When trigonal ZrSn2SiO8 [P3m1] (constrained to the TiSn2SiO8 lattice) is calculated with PW91, the CBM effective mass is 0.73 m_e.

We ran PBE+D3(BJ) on thortveitite-type In2Ge2O7 (uniaxially strained by +1% along [001]) and found that its ΔE vs. the undeformed cell is 0.484 meV atom⁻¹ and its uniaxial stress (tension positive) is 1.294 GPa.